DFT results

| compound | symmetry | case | functional | result |
|---|---|---|---|---|
| trigonal MnSb2O6 (manganese(II) antimonate) | P-31m, trigonal | - | r2SCAN+U | D_calc 5.96 g cm⁻³; energy above the convex hull of competing phases 27 meV per atom |
| trigonal P2SeY3 | P-3m1, trigonal | - | DFT-r2SCAN | ω_max(Γ) without LO-TO splitting 319 cm^-1 |
| hexagonal AlTe (aluminium monotelluride) | P6_3/mmc, hexagonal | - | AMSET without the carriers' screening of phonons (r2SCAN's bands fitted to HSE06's, with spin-orbit coupling) | relative contribution of polar optical phonons to hole scattering in the pure crystal at 300 K 77 %; AMSET peak σS² along the most favorable axis divided by σS² along the least favorable axis at equal p-type doping and 300 K 4.4; maximum p-type power factor along the best axis at 300 K from AMSET 11.0 μW/(cm K²); AMSET electrical conductivity at 300 K for a hole concentration of 10¹⁹ cm⁻³ 127 S/cm; hole drift mobility μ computed using AMSET at a carrier density of 10¹⁹ cm⁻³ and 300 K 79 cm2/V·s |
| hexagonal AuInZr | P-62m, hexagonal | - | DFT-r2SCAN | D_calc 10.94 g cm⁻³; energy above the convex hull of competing phases 118 meV per atom; energy of cohesion 4.34 eV per atom; density of states at the Fermi energy 0.57 per eV per atom |
| orthorhombic CsCuS3Zr | Cmcm, orthorhombic | temperature: 300 | r2SCAN+rVV10 | lattice thermal conductivity κ_L in the c direction at 300 K from the phonon BTE with the r2SCAN functional 3.42 W m⁻¹ K⁻¹ |
| orthorhombic CoAsS (cobalt arsenide sulfide) | Pmn2_1, orthorhombic | gap: HSE06 | r2SCAN with the gap of HSE06, with independent particles | thickness needed to block 193 nm light to OD 3 40 nm; refractive index n of the film at 193 nm 1.74; thin-film extinction coefficient (k) at λ = 193 nm 2.64 |
| monoclinic CaCrLaO6Ti | Cm, monoclinic | - | HSE06, on the structure from r2SCAN, of the electrons alone, at long wavelengths | refractive index (RI) 2.231; linear birefringence 0.027 |
| tetragonal Ag2BeS4Si(100) surface | I-4, tetragonal | - | r2SCAN+rVV10 | surface energy γ 0.77 J m⁻² |